Computed values

[r2SCAN+rVV10] 180° wall between polar domains on the (21-30) plane of wurtzite CdSe, kinked IDB*, kink spacing 2½ cells, migrating by kink motion, +3% biaxial strain perpendicular to the polar axis (remark: this method missed its lab check): excess thickness due to the domain wall = 11 pm